First-principles data

1. amorphous In-Ga oxide (In:Ga = 3:1), Ga atom (bonded to 5 O; 3.75 Å from the defect) at an O vacancy holding one H (charge +1; as H on metal; the missing O was bonded to 3 In and 1 Ga; nearest metals In at 2.0 Å, In at 2.1 Å, Ga at 2.1 Å, In at 2.7 Å and Ga at 3.7 Å): LAK on r2SCAN geometries (remark: such values missed their lab check; a learned potential made the glass) ⁷¹Ga quadrupole coupling C_Q (eQV_zz/h) 9.0 MHz
2. non-crystalline Ga-Zn oxide of metal composition Ga:Zn = 1:1, Ga atom (bonded to 5 O at 1.86 to 2.14 Å), quenched, defect-free, sample ID 4: r2SCAN with semicore states (remark: such values missed their lab check; a learned potential made the glass) ⁷¹Ga quadrupole coupling C_Q (eQV_zz/h) 14.2 MHz
3. non-crystalline In-Ga oxide of metal composition In:Ga = 1:1, Ga atom (with a share of the trapped electrons; neighbours O at 1.88, 1.90 and 1.94 Å; nearest metal In at 2.86 Å; 1.31 Å from the defect) at an O vacancy (charge 0; the missing O was bonded to 2 In and 2 Ga; nearest metals Ga at 1.3 Å, In at 1.9 Å, In at 2.2 Å, Ga at 2.6 Å and Ga at 3.6 Å): HSE06 on r2SCAN geometries (remark: such values missed their lab check; a learned potential made the glass) ⁷¹Ga quadrupole coupling C_Q (eQV_zz/h) -16.8 MHz, electric-field-gradient (EFG) asymmetry η 0.61
4. non-crystalline In-Ga oxide of metal composition In:Ga = 1:5, Ga atom (bonded to 4 O at 1.80 to 1.90 Å), quenched, defect-free, sample ID 8: r2SCAN with semicore states (remark: such values missed their lab check; a learned potential made the glass) ⁷¹Ga quadrupole coupling C_Q (eQV_zz/h) 19.4 MHz
5. amorphous Ga2O3, Ga atom (bonded to 4 O at 1.82 to 1.87 Å), quenched, defect-free, sample ID 6: LAK on r2SCAN geometries (remark: such values missed their lab check; a learned potential made the glass) ⁷¹Ga quadrupole coupling C_Q (eQV_zz/h) 9.0 MHz
6. non-crystalline Ga-Zn oxide of metal composition Ga:Zn = 1:5, Ga atom (bonded to 4 O; 3.61 Å from the defect) at an O vacancy holding one H (charge +1; as H on metal; the missing O was bonded to 4 Zn; nearest metals Zn at 1.9 Å, Zn at 2.0 Å, Zn at 2.0 Å, Zn at 2.4 Å and Zn at 3.1 Å): r2SCAN meta-GGA (remark: such values missed their lab check; a learned potential made the glass) ⁷¹Ga quadrupole coupling C_Q (eQV_zz/h) -13.3 MHz, electric-field-gradient (EFG) asymmetry η 0.11
7. non-crystalline Ga-Zn oxide of metal composition Ga:Zn = 1:2, Ga atom (bonded to 4 O; 3.89 Å from the defect) at an O vacancy holding one H (charge -1; as H on metal; the missing O was bonded to 1 Ga and 3 Zn; nearest metals Zn at 1.3 Å, Ga at 1.7 Å, Zn at 2.0 Å, Zn at 2.1 Å and Zn at 3.2 Å): r2SCAN meta-GGA (remark: such values missed their lab check; a learned potential made the glass; it may ionize in a larger cell; metals trap two of the electrons, and in HSE06 such forms are almost never as stable as charge +1; the sign means little, as η is near 1) ⁷¹Ga quadrupole coupling C_Q (eQV_zz/h) -24.9 MHz, electric-field-gradient (EFG) asymmetry η 0.99
8. amorphous Ga-Zn oxide (Ga:Zn = 2:1), Ga atom (with a share of the trapped electrons; neighbours O at 1.89, 1.91 and 1.97 Å; nearest metal Ga at 2.53 Å; 3.12 Å from the defect) at an O vacancy holding one H (charge -1; as H on metal; the missing O was bonded to 2 Ga and 1 Zn; nearest metals Ga at 1.8 Å, Ga at 1.9 Å, Ga at 3.1 Å, Ga at 3.1 Å and Zn at 3.3 Å): r2SCAN meta-GGA (remark: such values missed their lab check; a learned potential made the glass; metals trap two of the electrons) ⁷¹Ga quadrupole coupling C_Q (eQV_zz/h) -19.8 MHz, electric-field-gradient (EFG) asymmetry η 0.33
9. amorphous indium gallium zinc oxide with an atomic ratio of In:Ga:Zn = 1:4:1, Ga atom (bonded to 5 O; to 6 O without the defect; 3.79 Å from the defect) at an O vacancy holding one H (charge +1; as H on metal; the missing O was bonded to 1 In, 1 Ga and 1 Zn; nearest metals Ga at 1.9 Å, In at 2.2 Å, Zn at 2.2 Å, Ga at 3.4 Å and Ga at 3.6 Å): r2SCAN meta-GGA (remark: such values missed their lab check; a learned potential made the glass) ⁷¹Ga quadrupole coupling C_Q (eQV_zz/h) -20.6 MHz, electric-field-gradient (EFG) asymmetry η 0.48
10. non-crystalline In-Ga oxide of metal composition In:Ga = 2:1, Ga atom (bonded to 5 O; 3.91 Å from the defect) at an O vacancy holding one H (charge +1; as H on metal; the missing O was bonded to 2 In and 2 Ga; nearest metals Ga at 2.0 Å, In at 2.0 Å, In at 2.2 Å, Ga at 2.5 Å and Ga at 3.7 Å): r2SCAN meta-GGA (remark: such values missed their lab check; a learned potential made the glass) ⁷¹Ga quadrupole coupling C_Q (eQV_zz/h) 13.8 MHz, electric-field-gradient (EFG) asymmetry η 0.55
11. amorphous indium gallium zinc oxide with an atomic ratio of In:Ga:Zn = 2:1:1, Ga atom (bonded to 4 O; 3.42 Å from the defect) at an O vacancy (charge +2; the missing O was bonded to 2 Ga and 1 Zn; nearest metals Ga at 1.8 Å, Zn at 1.9 Å, Ga at 2.7 Å, Ga at 2.7 Å and Ga at 3.4 Å): r2SCAN meta-GGA (remark: such values missed their lab check; a learned potential made the glass) ⁷¹Ga quadrupole coupling C_Q (eQV_zz/h) 11.6 MHz, electric-field-gradient (EFG) asymmetry η 0.77
12. amorphous In-Ga oxide (In:Ga = 1:2), Ga atom (bonded to 5 O; 3.92 Å from the defect) at an O vacancy holding two H (charge 0; as two H on metals; the missing O was bonded to 2 In and 1 Ga; nearest metals Ga at 1.9 Å, Ga at 2.7 Å, In at 2.9 Å, Ga at 3.2 Å and In at 3.3 Å): LAK on r2SCAN geometries (remark: such values missed their lab check; a learned potential made the glass) ⁷¹Ga quadrupole coupling C_Q (eQV_zz/h) 15.7 MHz
13. amorphous indium gallium zinc oxide with an atomic ratio of In:Ga:Zn = 3:2:1, Ga atom (bonded to 4 O; 3.88 Å from the defect) at interstitial H (charge -1; as H on metal; nearest metals In at 1.8 Å, In at 2.2 Å, Zn at 2.8 Å, In at 3.2 Å and Ga at 3.4 Å): r2SCAN meta-GGA (remark: such values missed their lab check; a learned potential made the glass; usually not the lowest form at this charge) ⁷¹Ga quadrupole coupling C_Q (eQV_zz/h) -15.8 MHz, electric-field-gradient (EFG) asymmetry η 0.65
14. amorphous indium gallium zinc oxide with an atomic ratio of In:Ga:Zn = 3:1:1, Ga atom (bonded to 4 O; 3.51 Å from the defect) at interstitial H (charge -1; as a hydroxyl; nearest metals Zn at 2.3 Å, In at 2.4 Å, In at 2.5 Å, In at 3.0 Å and In at 3.2 Å): r2SCAN meta-GGA (remark: such values missed their lab check; a learned potential made the glass; it may ionize in a larger cell; metals trap two of the electrons, and in HSE06 such forms are almost never as stable as charge +1) ⁷¹Ga quadrupole coupling C_Q (eQV_zz/h) 26.5 MHz, electric-field-gradient (EFG) asymmetry η 0.33
15. amorphous indium gallium zinc oxide with an atomic ratio of In:Ga:Zn = 2:3:1, Ga atom (bonded to 4 O and 1 H; to 4 O without the defect; 1.94 Å from the defect) at an O vacancy with one H 2.6 Å away (charge -1; as H on metal; the missing O was bonded to 3 In; the metals nearest to the vacant site are In at 1.5 Å, In at 2.0 Å, In at 2.3 Å, Ga at 3.1 Å and Zn at 3.2 Å): HSE06 on r2SCAN geometries (remark: such values missed their lab check; a learned potential made the glass; metals trap two of the electrons, and in HSE06 such forms are almost never as stable as charge +1) ⁷¹Ga quadrupole coupling C_Q (eQV_zz/h) -20.2 MHz
16. amorphous Ga-Zn oxide (Ga:Zn = 5:1), Ga atom (neighbours O at 1.88, 1.90, 1.94 and 1.97 Å; H at 1.74 Å; nearest metal Ga at 2.93 Å; 1.74 Å from the defect) at an O vacancy holding two H (charge 0; as two H on metals; the missing O was bonded to 3 Ga; nearest metals Ga at 1.7 Å, Ga at 1.9 Å, Ga at 2.1 Å, Zn at 2.9 Å and Ga at 3.0 Å): r2SCAN meta-GGA (remark: such values missed their lab check; a learned potential made the glass) ⁷¹Ga quadrupole coupling C_Q (eQV_zz/h) 21.8 MHz, electric-field-gradient (EFG) asymmetry η 0.40